According to r²SCAN, Cs2Rb2KCuSb2 in #166 (ε_biax = +2% in the (10-10) plane) has an average volume per atom of 42 Å^3/atom. According to PET-OMat-S (machine-learned potential), Sn6NO in #148 (remark: doubtful: it relaxed to a cell whose proportions differ from the given one's by over 8%) has an average volume per atom of 22 Å^3/atom. At the r2SCAN+D3(BJ) level, Sb3Se4 in #166 (uniaxial strain ε = -3.6% along [11-20]) shows an average volume per atom of 27 Å^3/atom. According to r²SCAN, CaAu4Hg2 in #139 has an average volume per atom of 21 Å^3/atom.